First-principles data

Q: What does harmonic transition-state theory on optB88-vdW//rev-vdW-DF2 give for MoI₂(ads) → MoI(ads) + I(ads) on Mo(110) at a N precoverage of 10.7 nm⁻² (surface cell area 1.12 nm²) (remark: the same calculation in rev-vdW-DF2 missed its lab check on clean surfaces' barriers; the layer rearranges into a lower form than its reference; the surface itself rearranges; the layer has a lower arrangement that the search missed; the barrier may be too high, as the path starts above the reactants' lowest state; the layer rearranges into a higher form than its reference, and a lower one may exist)?
A: The log10 of the site-normalized backward rate constant in s⁻¹ at unit coverages, 300 °C is -2.1.